Simulation summary

Formula	Space group	Functional	Result
Mn₂Pd₄Pt₃	No. 12	DFT-r2SCAN	plasma frequency 3.00 eV; rms Fermi velocity 2.45 ×10⁵ m/s; resistivity times mean free path 17.0 ×10⁻¹⁶ Ω m²; lowest plasma frequency 2.78 eV; highest plasma frequency 3.38 eV; resistivity times mean free path along best axis 14.7 ×10⁻¹⁶ Ω m²
PaPuN₂Se	No. 107	DFT-r2SCAN	magnetisation 0.63 T